1. Si supercell with 3 As inserted, 4 Si deleted and a net charge of +1 (structure no. 223952): PBEsol ΔE vs. initial structure 0.10 eV